Calculated properties

1. BiScO3 (space group R3c), neutral Bi vacancy, Bi-rich: r²SCAN defect formation enthalpy ΔHf 5.52 eV
2. ScSb2Te2 (space group R-3m): r2SCAN+rVV10 G-modulus 15 GPa, Young's modulus (Y) 40 GPa
3. BeCs2I4 (space group C2/m, #12): r2SCAN+rVV10 magnetic moment per atom 0.00 μB per atom
4. IrSiTe (space group Pbca, #61): r²SCAN G-modulus 99 GPa, Young's modulus (Y) 243 GPa
5. SrHo2Te4 (space group R-3m): r2SCAN+rVV10 ρ 6.34 g/cm^3, decomposition energy ΔEd (compound minus competing phases) 67 meV/atom
6. CdAgLiSiS4 (space group I-4, #82), (121) facet: r2SCAN+rVV10 surface formation energy 0.70 J m⁻²
7. Nb6NaGe6Sb6 (space group P4/nmm, #129): r²SCAN cell volume per atom 20.0 Å^3/atom
8. Al5Cd2LiTe10 (space group C2, #5): r2SCAN+rVV10 magnetic moment per atom 0.00 μB per atom
9. InMgPTe (space group Pmn21, #31): HSE06 computed Eg 1.89 eV
10. TlW6Ta13 (space group P4/nmm, #129): r2SCAN+rVV10 average surface energy of the equilibrium crystal shape 1.20 J m⁻², percentage of total facet area from the dominant form in the equilibrium morphology 73 %, flatness of the crystal's equilibrium form 5.2, particle elongation (Gibbs–Wulff construction) 1, Wadell sphericity of the Wulff polyhedron 0.60, formation energy of a 5 nm nanoparticle 0.244 eV per atom
11. Hf7Ni2O12 (space group I-4m2, #119): r²SCAN cell volume per atom 11.7 Å^3/atom
12. W2CoSn (space group I4/mmm): r²SCAN ρ 13.37 g/cm^3, decomposition energy ΔEd (compound minus competing phases) 174 meV/atom, cohesion energy 5.81 eV per atom, total density of states (TDOS) at EF 0.45 per eV per atom
13. Te2Se (space group P63mc, #186), (11-20) facet: RPBE energy of hydrogen adsorption with the revised Perdew–Burke–Ernzerhof (RPBE) functional 0.37 eV
14. Ti8Cs3O16 (space group C2/m, #12): r²SCAN ΔEf -3.09 eV per atom
15. CsPa3O2N4 (space group P21/m), element: N: r²SCAN mean screening shift of the N 1s core level 0.34 eV
16. Cu13O7 (space group P-1): r2SCAN+U+rVV10 computed Eg 0.24 eV
17. CoMnGe2 (space group P21, #4), (001) facet: r²SCAN surface formation energy 1.02 J m⁻²
18. Ti6CuN3S6 (space group P-31m, #162): r²SCAN cell volume per atom 14.3 Å^3/atom
19. Ni4ZrSi2 (space group P42/mnm, #136): r²SCAN G-modulus 92 GPa, Young's modulus (Y) 238 GPa
20. TiHf2KN4 (space group Pm, #6), (001) facet: r²SCAN surface formation energy 0.46 J m⁻²
21. Os3ReHf4 (space group Im-3m, #229), (211) facet: r2SCAN+rVV10 surface formation energy 3.49 J m⁻²
22. Li2CN2 (space group I4/mmm, #139): derived from HSE06, and from the study of self-trapping (r2SCAN, with the carrier's self-interaction removed) computed bandgap minus the depth of the self-trapped hole (STH) level 3.77 eV
23. Ca9W2O9 (space group I4/mmm): r²SCAN G-modulus 85 GPa, Young's modulus (Y) 209 GPa
24. NiNa2O3 (space group Fddd, #70): a learned potential, on a structure that the potential relaxed and DFT didn't mean atomic volume of the structure optimised with a machine-learned potential and not with DFT 9.87 Å^3/atom, MLFF formation energy E_form of the MLFF-optimised structure without DFT re-optimisation -1.353 eV per atom, MLIP energy above competing phases (MLIP-relaxed structure, no DFT relaxation) 10 meV/atom
25. HfCu2AgLiTe2S2 (space group Cmm2, #35): r²SCAN ρ 5.74 g/cm^3, decomposition energy ΔEd (compound minus competing phases) 115 meV/atom, cohesion energy 3.97 eV per atom
26. VNiKO4 (space group R-3, #148): r2SCAN+U G-modulus 28 GPa, Young's modulus (Y) 74 GPa
27. GaMgBa (space group P4/nmm, #129): r²SCAN magnetic moment per atom 0.00 μB per atom
28. V7TaAlGd7O32 (space group Fmm2, #42): HSE06 cell volume per atom 13.3 Å^3/atom
29. Pd5Ra (space group Pnma, #62): r²SCAN ΔEf -0.24 eV per atom
30. MoZrO5 (space group C2/c, #15): HSE06 computed Eg 3.58 eV
31. GaCl3 (space group R-3, #148): r2SCAN+rVV10 G-modulus 13 GPa, Young's modulus (Y) 32 GPa
32. Pt3Te8 (space group R-3): r²SCAN magnetic moment per atom 0.00 μB per atom